compound & symmetry & method & lowest q = 0 optical phonon frequency ν$_{opt}$ (minus sign if imaginary) [cm-1] \\
\hline
monoclinic Ti$_{3}$Ni$_{2}$Si$_{4}$ & C2/m & PBEsol & 109.5 \\
tetragonal Mg$_{4}$AlSn & P4/mmm & PBEsol & 96.74 \\